DFT results

r2SCAN meta-GGA run on Zr₂Nb₃W in R3̄m finished: wavelength (dip in reflectance) = 700 nm, reflectance (dip in reflectance) = 59 %
r2SCAN meta-GGA run on Zr₈Sn₄CN₃ in P3̄m1 finished: wavelength (dip in reflectance) = 630 nm, reflectance (dip in reflectance) = 49 %
r2SCAN meta-GGA run on LaMgPd in Pnma finished: wavelength (dip in reflectance) = 400 nm, reflectance (dip in reflectance) = 41 %
r2SCAN meta-GGA run on MgCuAu₄Zn₂ in R3̄m finished: wavelength (dip in reflectance) = 520 nm, reflectance (dip in reflectance) = 60 %
r2SCAN meta-GGA run on Sc4RhIr2 in R-3m finished: wavelength (dip in reflectance) = 390 nm, reflectance (dip in reflectance) = 37 %
r2SCAN meta-GGA run on BaSrMg2Sn2 in P-3m1 finished: wavelength (dip in reflectance) = 440 nm, reflectance (dip in reflectance) = 44 %
r2SCAN meta-GGA run on Sc3ZrN4 in Cmmm finished: wavelength (dip in reflectance) = 650 nm, reflectance (dip in reflectance) = 1 %
r2SCAN meta-GGA run on ErIr₃B₂ in P6/mmm finished: wavelength (dip in reflectance) = 690 nm, reflectance (dip in reflectance) = 51 %
r2SCAN+rVV10 run on La₆Ga₂ON in Fm3̄m finished: wavelength (dip in reflectance) = 530 nm, reflectance (dip in reflectance) = 54 %
r2SCAN meta-GGA run on LiMgPb₂ in P4/mmm finished: wavelength (dip in reflectance) = 400 nm, reflectance (dip in reflectance) = 26 %
r2SCAN meta-GGA run on SrMg₄Au₅ in P4/mmm finished: wavelength (dip in reflectance) = 630 nm, reflectance (dip in reflectance) = 71 %
r2SCAN+rVV10 run on AuSiTe in Pnma finished: wavelength (dip in reflectance) = 420 nm, reflectance (dip in reflectance) = 35 %
r2SCAN meta-GGA run on Sc₄MgCu₅ in P4/mmm finished: wavelength (dip in reflectance) = 430 nm, reflectance (dip in reflectance) = 34 %
r2SCAN meta-GGA run on V₃CrFe₂ in P4/mmm finished: wavelength (dip in reflectance) = 490 nm, reflectance (dip in reflectance) = 52 %
r2SCAN meta-GGA run on La₂CoIn in P4/mmm finished: wavelength (dip in reflectance) = 700 nm, reflectance (dip in reflectance) = 55 %
r2SCAN meta-GGA run on Sc₃MgIr₈ in P3m1 finished: wavelength (dip in reflectance) = 700 nm, reflectance (dip in reflectance) = 61 %
r2SCAN meta-GGA run on Ca6Tl5Sn in Cmmm finished: wavelength (dip in reflectance) = 460 nm, reflectance (dip in reflectance) = 45 %
r2SCAN meta-GGA run on HfRuGa in P6̄2m finished: wavelength (dip in reflectance) = 520 nm, reflectance (dip in reflectance) = 48 %
r2SCAN meta-GGA run on YIrAl₄Si₂ in P4/mmm finished: wavelength (dip in reflectance) = 420 nm, reflectance (dip in reflectance) = 47 %
r2SCAN meta-GGA run on LaYIrPd in F-43m finished: wavelength (dip in reflectance) = 510 nm, reflectance (dip in reflectance) = 42 %
r2SCAN meta-GGA run on V₂Re in I4/mmm finished: wavelength (dip in reflectance) = 400 nm, reflectance (dip in reflectance) = 54 %
r2SCAN meta-GGA run on MoMnCo in Imma finished: wavelength (dip in reflectance) = 620 nm, reflectance (dip in reflectance) = 60 %
r2SCAN+rVV10 run on Ba2YIn2Bi4 in C2/m finished: wavelength (dip in reflectance) = 740 nm, reflectance (dip in reflectance) = 40 %
r2SCAN meta-GGA run on TmAu2 in I4/mmm finished: wavelength (dip in reflectance) = 430 nm, reflectance (dip in reflectance) = 37 %